Formula, Symmetry, Theory, Index of refraction for a-polarized light (589 nm), Refractive index n_b at 589 nm, Refractive index n_c at 589 nm
SrBiGaO₄, Cmcm, r2SCAN shifted to the HSE06 gap + spin-orbit coupling, 2.05, 2.13, 2.28